Simulation summary

Crystal, System, Method, Residual S vacancy count, Residual W vacancy count, "Number of displaced atoms remaining (interstitial, off-site or antisite)", Number of atoms relocated to another lattice site of their own species, Distance between the initial and final positions of the primary knock-on atom (PKA) [angstrom]
WS2 (tungsten disulfide), "primary knock-on tungsten atom, 2H, PKA with 6 S neighbours, 150 atoms, T = 0 K, r2SCAN+rVV10 lattice, direction [1 -0.71 -0.29 -0.73], 24° from the closest bond vector, passing 1.0 Å from the S atom 2.2 Å ahead, one run with E_PKA = 18.8 eV", r2SCAN molecular dynamics, 0.00, 1, 2, 0.00, 3.0